Computed values

formula	symmetry	system	functional	result
monoclinic RaN2	C2/c	(010) in-plane biaxial strain of -1.5%	r2SCAN meta-GGA	maximum distance from Ra to its first-shell neighbors 3.141 angstrom; lattice strain perpendicular to the (010) planes 1.556 %
hexagonal TaMo3Se8	P-6m2	(0001) in-plane biaxial strain of -0.8%	r2SCAN+D3(BJ)	V/N 20.6 Å3/atom